Calculated properties

| Crystal | Space group | System | Theory | Remark | Density of states within about 0.2 eV of the Fermi level [states/eV per atom] |
|---|---|---|---|---|---|
| LaYAgZn (110) | No. 99 | 7.7 Å thin film | r²SCAN+SOC | doubtful | 0.857 |